First-principles data

Crystal, Symmetry, Case, Theory, Remark, Result
CH(ads) on Mo(321), -, -, RPBE//rev-vdW-DF2, the same calculation in rev-vdW-DF2 missed its lab check, energy of formation from CH₄(g) and H₂(g) 0.86 eV
graphite (0001) substrate, -, "one impact of a neutral 5 eV Ar atom, incident at 45° from the normal, on a line that passes 1.42 Å from C at the top and 0.43 Å from C at the top, slab at 0 K, depths below the host's highest atom, negative above it", r2SCAN molecular dynamics, "the total energy wasn't well conserved; one trajectory, not a mean", projectile's kinetic energy 1.3 fs into the simulation 5.03 eV; projectile's kinetic energy 15.6 fs into the simulation 4.86 eV; projectile's kinetic energy 28.6 fs into the simulation 4.12 eV; projectile's kinetic energy 44.2 fs into the simulation 2.69 eV; projectile's kinetic energy 62.4 fs into the simulation 2.26 eV; projectile's kinetic energy 80.6 fs into the simulation 2.47 eV
β-Si3N4(0001) with 6.0 OH and 6.0 NH per nm², -, "surface O atom (bonded to Si, and to Hf of the adsorbate; accepting an H bond from N; 0.1 Å above the adsorbate-free surface's top heavy atom) beside reacted Hf(NMe2)4 (turned into C8H25HfN4 (with H from the slab, on O)), coverage 0.67 per nm²", r2SCAN+rVV10, "the surface is metastable, as it has a lower form; other products may be lower", length of the O–Si bond 1.60 Å; oxygen–hafnium bond distance to the adsorbate 2.16 Å; H-to-acceptor distance in the hydrogen bond received from nitrogen 1.89 Å
polar orthorhombic HfO₂ (space group 29) with cation-site Nd at 6.25% and compensating O vacancies on 1.56% of the O sublattice, -, "stress-free, one quasi-random Hf30Nd2O63 cell, single domain, axis 1 the long one and 3 along the polarization as counted from fluorite", hybrid DFT (HSE06), not checked against measurements, stiffness tensor element c11 344 GPa; stiffness tensor element c22 390 GPa; stiffness tensor element c33 388 GPa; stiffness tensor element c23 126 GPa; stiffness tensor element c13 101 GPa; stiffness tensor element c12 133 GPa
wurtzite AlN co-doped with Mg (8.33% of cation sites) and Hf (8.33% of cation sites), -, "stress-free, one quasi-random Al40Mg4Hf4N48 cell", DFT-PBEsol, not checked against measurements, unit-cell dimension a 3.180 Å; unit-cell edge c 5.004 Å
m-HfO₂, -, "defect pair of substitutional Si on the Hf site and a H interstitial defect, charge -1, atom: O with 3 Hf at 2.06 to 2.11 Å, 2.0 Å from the defect", PBEsol ΔSCF on r2SCAN geometries, such values missed their lab check, O 1s XPS chemical shift vs. the equivalent site in the defect-free crystal -0.90 eV; ΔEB(O 1s) relative to the perfect-crystal O site average -0.66 eV
"ScF₃(100), fivefold site", -, "reaction ScBr2* + F* → Sc vacancy + ScFBr2(g) at a top Sc atom (originally bonded to 5 F), 1.62 nm² cell", r2SCAN+rVV10, not checked against measurements; a state may be metastable; the vacancy's form may be peculiar to r2SCAN+rVV10, desorption energy of the etching product 5.59 eV
"H-precovered Si₀.₇₅Ge₀.₂₅(001)-(2×1), reaction site excepted", -, "reaction Cl* + H* → HCl(g) (recombinative desorption) at the two atoms of one dimer (Si-Cl and Si-H), 2.41 nm² cell", RPBE//r2SCAN+rVV10, r2SCAN+rVV10 missed its lab check on barriers; no saddle was found; one random arrangement of the alloy, energy barrier 2.46 eV
the gas-phase dissociation W(C6H6)(CO)3 → W(C6H6)(CO)2 + CO, -, -, ωB97M-V//ωB97X-D3(BJ), not checked against measurements, BDE(0 K) 2.47 eV
clean Ru₂Al₃(110) surface (Os₂Al₃-type structure), -, primitive surface cell, PBEsol + Boltzmann transport, the same calculation in r2SCAN missed its lab check on pure metals, "surface diffuseness 1 − p (0 = fully specular) 0.388; Δρ·d per surface, thick-film limit, averaged over current directions 19.19 μΩ cm nm; Δρ·d per surface, thick-film limit, I ∥ [1-10] 15.59 μΩ cm nm; Δρ·d per surface, thick-film limit, I ∥ [001] 22.78 μΩ cm nm; degree of diffuse electron scattering 1 - p without relaxation (0 when purely specular) 0.399; surface-scattering contribution to the resistivity–thickness product per surface, thick-film limit, for fully diffuse scattering (p = 0) 49.52 μΩ cm nm"
gaseous AlMe3(NHMe2), -, name: (dimethylamine)trimethylaluminium, CCSD(T)//ωB97X-D3(BJ), not checked against measurements, vertical IP 9.00 eV; IP_ad 7.92 eV
(100) silicon with a 2×1 dimer reconstruction and every dimer atom singly H-terminated, -, "etch step (*Si)2(*SiH)SiF + HF(g) + H2O(g) → (*Si)(*SiH)SiF2 + *SiH + H2O(g) (HF breaking the Si-Si back bond, with H2O as the proton's relay; biaxially strained by +2%), 1.23 nm² cell", r2SCAN+rVV10, not checked against measurements, E(slab with both reactants co-adsorbed) − E(slab) − ΣE(isolated molecules) -0.95 eV; E(separated products) − E(separated reactants) -0.96 eV; ΔE_rxn from isolated reactants to adsorbed products (before desorption) -1.35 eV; E_des of the gaseous product 0.39 eV
a-TiO₂ slab with 4.1 surface OH per nm², -, "MoO2Cl2 adsorbed on a full inhibitor layer of butanethiol (bound by BuSH + OH* → C4H9S* + H2O; 2.7 per nm²), less one molecule per cell,, 1.46 nm² cell, gas at 10 Pa", transition-state theory on r2SCAN+rVV10, not checked against measurements; one patch of a glass that a learned potential made; with estimated vibrations, "log10(θ) at adsorption-desorption equilibrium for the intact molecule, 400 °C, reactions ignored -2.4"
rutile TiO2 with 1 Al for Ti and 1 interstitial H in 8 formula units, -, "lowest arrangement found, (110) film at -2% biaxial strain, space group P1, the ideal rutile cell's axes a ≤ b", DFT (LDA), "the same calculation in r2SCAN+rVV10 missed its lab check; the cell is polar, so this may be a frozen ferroelectric's response; r2SCAN+rVV10 missed a lab check of how strain shifts anatase's soft mode; undoped rutile TiO2 comes out much too soft", soft-mode frequency ωs in the a direction 151 cm^-1; wavenumber of the soft transverse optical phonon polarised along b 135 cm^-1; frequency of the c-polarised soft phonon 289 cm^-1; soft-mode fraction of the ionic dielectric constant along a 0.32; ratio of the soft-mode dielectric strength to the ionic permittivity along b 0.11; Δε_soft/ε_ion along c 0.38
gas-phase dissociative ionization e⁻ + SiF2(NHMe) → SiF(NHMe)⁺ + F + 2 e⁻, -, -, ωB97M-V//ωB97X-D3(BJ), not checked against measurements, reaction threshold energy from thermochemistry at 0 K 13.43 eV
W, Im-3m, "jump of one solute V atom into a neighboring W vacancy, 2.74 Å jump with fractional vector 0.5, 0.5, 0.5", RPBE + a wind-force scattering model, the same calculation in r2SCAN missed its lab check; the calculated sign isn't robust; its sign is often wrong in transition metals, wind effective charge–resistivity product K for current along the hop direction (negative if the atom is pushed with the electrons) 35 μΩ-cm
zinc blende Al0.67Sc0.33N with Lu on 8.33% of the cation sites, -, "stress-free, one quasi-random Al28Sc16Lu4N48 cell", DFT (r2SCAN), not checked against measurements, unit-cell dimension a 4.597 Å
isolated slab of 5 cation layers cleaved from bulk Fm-3m fluorite CeO₂ parallel to (111), -, with 5 H2O taken up on each face per 51 Å² cell, r2SCAN on r2SCAN+rVV10 geometries, not checked against measurements; some molecules are loosely bound and turn easily; sensitive to the arrangement of H, absolute vacuum-level difference between the two surfaces 0.00 eV
gaseous MnBr(CO)2, -, name: bromodicarbonylmanganese, B2GP-PLYP-D3(BJ)//ωB97X-D3(BJ), not checked against measurements; spin-contaminated; a ground state's spin is unsure, adiabatic electron affinity 1.58 eV
interstitial O in non-crystalline In-Ga oxide of metal ratio In:Ga = 3:1, -, -, DD-PBE0, "a learned potential made the glass; not checked against measurements, and a related check on crystals missed", SD of the (0/-2) CTL over sites 0.15 eV; standard deviation over sites of the (0/-2) transition level above the valence band maximum 0.12 eV
the gas-phase ion-pair formation e⁻ + AlMe(nPr) → AlMe⁺ + nPr⁻ + e⁻, -, -, B2GP-PLYP-D3(BJ)//ωB97X-D3(BJ), not checked against measurements, reaction threshold energy from thermochemistry at 0 K 9.45 eV
S substituting for Ti at the coincidence interface of C54 TiSi2(001) with Si-terminated 3C-SiC(111), -, "substituting on the most compressed Ti site, one solute atom per 0.59 nm², matched at 3:7 surface cells, rotated by 10.7°, SiC strained by 1.6% and 1%, with a the shortest axis and c the longest", DFT (r2SCAN), "not checked against measurements; an idealized interface, with no sites tried inside the SiC; the solute relaxes over 1 Å off that site", E_seg relative to a substitutional site in bulk TiSi₂ (negative if bound) -0.71 eV
rock salt-type Ga₀.₇₅Sc₀.₂₅N:Y (16.7% of cations), -, "stress-free, one quasi-random Ga28Sc12Y8N48 cell", HSE06 on r2SCAN+rVV10 geometries, this method missed its lab check, theoretical energy gap (counting any defect levels) 2.65 eV
Cu, #225, "exchange of a solute Mo atom with a neighboring Cu vacancy, 2.53 Å jump with fractional vector 0, 0.5, 0.5", RPBE + a wind-force scattering model, the same calculation in r2SCAN missed its lab check; not relaxed in its magnetic state, wind effective charge–resistivity product K for current along the hop direction (negative if the atom is pushed with the electrons) -776 μΩ-cm
amorphous In-Zn oxide (In:Zn = 1:1), -, "O atom (bonded to 1 In and 3 Zn; 3.60 Å from the defect) at interstitial H (charge -1; as H on metal; nearest metals Zn at 1.6 Å, In at 2.1 Å, In at 2.3 Å, Zn at 2.6 Å and Zn at 3.1 Å)", DFT (r2SCAN), such values missed their lab check; a learned potential made the glass; usually not the lowest form at this charge; includes a lasting rearrangement of the glass, electric quadrupole coupling constant C_Q of the O-17 nucleus -2.49 MHz; EFG asymmetry parameter η 0.45
bare Cu2O(111), -, "ordered monolayer of the thiol C4H10S (R-SH → RS* + H*, R = butyl, H* on a surface anion), 4.84 molecules per nm², 3 per cell", optB88-vdW on rev-vdW-DF2 geometries, "this kind of calculation missed its lab check; such changes were mostly too negative; a non-stoichiometric surface may be more stable; the molecules pull a cation off the surface, and may etch it", "ΔΦ (vacuum level shift, no band bending) -1.07 eV"
gaseous LaOF, -, name: fluorooxolanthanum, binary-encounter-Bethe (BEB) theory on Hartree-Fock orbitals with an ωB97M-V threshold, not checked against measurements; Hartree-Fock's electronic state may differ from DFT's, peak total electron-impact ionisation cross-section 8.16 Å²; E(σ_max) for electron-impact ionization 86 eV
single Ir adatom on Ir(111) with 25% of the surface-layer atoms replaced by Si, -, -, transition-state theory on PBEsol, "not checked against measurements; probably depends on the cell's size; the added element's arrangement is assumed; the prefactor is assumed, and may be tenfold off", adatom-surface atom exchange rate per path at 25 °C 2.1e+06 s⁻¹; adatom-surface atom exchange rate per path at 100 °C 5.2e+07 s⁻¹; adatom-surface atom exchange rate per path at 250 °C 2.2e+09 s⁻¹; adatom-surface atom exchange rate per path at 400 °C 1.9e+10 s⁻¹
a-Al₂O₃ slab with 7.2 surface OH per nm², -, "MoOCl4 adsorbed on a full inhibitor layer of aniline (bound by aniline + OH* → C6H6N* + H2O; 4.5 per nm²), less one molecule per cell,, 1.11 nm² cell, gas at 10 Pa", transition-state theory on rev-vdW-DF2//r2SCAN+rVV10, not checked against measurements; one patch of a glass that a learned potential made; the slab has a lower form; with estimated vibrations, "log10(θ) at adsorption-desorption equilibrium for the intact molecule, 400 °C, reactions ignored -6.9"
"*SiClF₃ → *SiF₃ + *Cl on t-MoSi₂(112) (tetragonal phase, Si-terminated)", -, -, r2SCAN+rVV10//rev-vdW-DF2, not checked against measurements, ΔE_rxn (species adsorbed separately) -1.26 eV
RP Sr₂ZrO₄, -, "stress-free, space group P42/ncm, the ideal Ruddlesden-Popper cell's axes a ≤ b", DFT (LDA), the same calculation in PBEsol on the r2SCAN+rVV10 structure missed its lab check, ion-clamped dielectric constant in the a direction 4.23; ion-clamped dielectric constant along b 4.23; optical-frequency dielectric constant for E ∥ c 4.18
3R-MoS₂, #160, "substitutional Si on the S site, on the 3a site with 3 Mo neighbours at a mean 2.40 Å", r2SCAN+rVV10, -, Bader charge of the Si atom in charge state -1 0.15 e; Bader charge of the Si atom in charge state -2 0.05 e